Simulation summary

dipolar dissociation (DD) channel e⁻ + Ta(SiH3)Cl4 → [SiH3]⁻ + [TaCl4]⁺ + e⁻ (gas phase) | ωB97M-V//ωB97X-D3(BJ) (remark: not checked against measurements) | thermochemical threshold E_th(0 K) 7.66 eV
[In(C8H5O4)(OH)(H2O)4]+ (solvent: water), octahedral, singlet, ligand bound by 1 carboxyl O, protonated at carboxyl O; ligand, in any protonation state: phthalate | ωB97M-V/SMD//B3LYP-D4 with no outer waters | partial charge on In from IAO population analysis 1.62 e | intrinsic atomic orbital charge on the phthalate ligand -0.53 e | IAO charge per coordinated H2O (avg.) 0.13 e | IAO charge on the hydroxide ligand -0.61 e | max q_IAO(H) 0.441 e
pseudomorphic Pt on Nb(100) | rev-vdW-DF2 (remark: the same calculation in r2SCAN+rVV10 missed its lab check on wetting) | layer 1 addition energy per atom, relative to the equilibrium bulk metal (negative: wets) -1.56 eV | differential formation energy per atom of monolayer 2 (reference: unstrained bulk metal) 0.01 eV | differential formation energy per atom of monolayer 3 (reference: unstrained bulk metal) 0.31 eV | γ(1 ML/substrate) − γ(bare substrate), with μ_metal = E_bulk -2.30 J/m2 | energy cost per atom of placing the first monolayer in the second layer, with the substrate's top layer above it 0.87 eV
bare (110) face of tungsten, reaction [C2H5O]* + MoCl5 → Cl* + [C2H5O]MoCl4* at a full inhibitor layer of ethanol (bound by EtOH → C2H5O* + ½ H2; 6.7 per nm²), less one molecule per cell,, 1.48 nm² cell | optB88-vdW//r2SCAN+rVV10 (remark: not checked against measurements; the reference layer relaxed to a lower form; the separated products may be too high) | ΔE_rxn (separated reactants → separated products) -0.12 eV